AgAuAl2O4 in P-6m2, No. 187, +2% uniaxial strain along [0001] / GGA-PBEsol / energy relative to the unstrained structure 5.917 meV atom⁻¹ / applied uniaxial stress (σ > 0 for tension) 8.715 GPa
CaAlNO in Pmc2_1, No. 26 / r²SCAN+D3(BJ)-ATM / static relative permittivity 8.9
KLuSe2 in P-3m1, No. 164 / optB88-vdW / computed smallest direct gap 2.410 eV
ordered In0.25Al0.75N in R3m, No. 160 / r²SCAN+rVV10 / computed Eg 1.69 eV